When Ca3AgAl3Sn2 (space group P-62m) is calculated with r2SCAN, the phonon contribution to the basal-plane electrical resistivity at 300 K is 33.55 μΩ·cm, the c-axis ρ_e-ph at 300 K is 31.83 μΩ·cm, the EPC constant λ is 0.266 and the conduction-electron mean free path at 300 K is 12.41 nm. When strontium thioaluminate (SrAl2S4) (space group I422) ((110) in-plane biaxial strain of -1.6%) is calculated with PET-OMat-S (machine-learned potential), the frequency of the lowest Γ-point optical mode (negative values denote imaginary frequencies) is 54.89 cm-1. When TaMo2WN4 (space group Amm2) is calculated with PET-OMat-S (machine-learned potential), the cell volume per atom is 10 A^3/atom. When Ta4AlSi (space group I422) is calculated with LDA, the formation enthalpy is -0.4 eV atom⁻¹.